Computed values

According to r²SCAN+rVV10, NH4TlGe2Cl6 (P21) has a volume of 20.6 Å^3/atom.
According to r²SCANh, La8Ti7IrNb7WO48 (P1) has a calculated VBM–CBM gap of 2.02 eV.
According to HSE06, Ga8O11F2 (C2/m) has a calculated VBM–CBM gap of 4.32 eV.
At the HSE06 level, La3AlO6 (Pnma) shows a calculated VBM–CBM gap of 5.45 eV.
At the r²SCAN+rVV10 level, ScAsO4 (scandium arsenate) (P21/c) shows an interband spacing to the next-higher band at the electron band edge of 1.05 eV, a minimum energy spacing between the highest and second-highest valence bands near the band edge of 0.40 eV, a hole effective mass in the lightest direction of 1.36 m₀, a maximum eigenvalue of the hole effective-mass tensor of 4.05 m₀, an absolute VBM offset between spin channels of 0.00 eV and a splitting between the top two valence bands at the VBM of 0.42 eV.
At the the study of doping limits (r²SCAN+rVV10, against HSE06's band edges) level, NaGa5S8 (Cmc21) shows an n-type Fermi-level pinning position below the conduction band edge of 0.88 eV.
According to r²SCAN+rVV10, Ba2TaAs3 (Pnma) has a bulk modulus K of 44 GPa.
At the HSE06 level, Ba2Sr2ZnTiSb2O12 (R-3) shows a calculated min. direct gap of 4.19 eV and a calculated E_g^SOC of 4.19 eV.
At the r2SCAN level, a (110) slab of HfSn2O6 (P42/mnm) shows a surface energy γ of 1.27 J/m².
At the the study of doping limits (r²SCAN, against HSE06's band edges) level, Ba3Sr2(O2)4F2 (C2/m) shows a Fermi-level limit for hole doping, measured upward from the top of the valence band of 0.61 eV and an n-type Fermi-level pinning position below the conduction band edge of 2.15 eV.
At the PBEsol level, spinel Li2MgTi3O8 shows a net magnetic moment μ of 0.00 μ_B/atom.
According to r2SCAN, Ni6Au3Ga2 (P-1) has a formation energy per atom of -0.13 eV/atom.
According to PBEsol, Hf10Ga3PbSnC6 (P3m1) has a volume of 16.1 Å^3/atom.
According to r²SCAN+rVV10, K3Ga7Ge3 (P4/nmm) has a density ρ of 4.75 g cm⁻³, an energy relative to competing phases of 27 meV per atom, a crystal binding energy relative to isolated atoms of 2.99 eV/atom and a density of states at the Fermi level of 0.25 per eV per atom.
At the r²SCAN+rVV10 level, InGa2Sb2As (Cmc21) shows a density ρ of 5.62 g cm⁻³, an energy relative to competing phases of 32 meV per atom and a crystal binding energy relative to isolated atoms of 3.14 eV/atom.
According to r2SCAN, Zr5Pd5Cu2Au8 (P2/c) has a bulk modulus K of 163 GPa.